{"formula": "Hf2In4Ga", "sg": "P4/mbm", "case": "interstitial H", "xc": "DFT (r2SCAN)", "Eb of one added H atom [eV]": -0.11, "relaxation volume Ω_rel of an interstitial hydrogen atom [Å³]": 0.9, "M_tot(host cell + one H atom) − M_tot(host cell) [μB]": 0.00}